BaHgSn in P6_3/mmc by r2SCAN+rVV10 => plasmonic quality −ε1/ε2 at 1064 nm 0.00, reflectance at 1064 nm 59 %, transmittance of daylight through a film 10 nm thick 38 %, contrast of the reflectance between polarisations at 1064 nm 1 points
Ga2BiAs in P-4m2 by r2SCAN+rVV10 => plasmonic quality −ε1/ε2 at 1064 nm 0.00, reflectance at 1064 nm 44 %, transmittance of daylight through a film 10 nm thick 33 %, contrast of the reflectance between polarisations at 1064 nm 3 points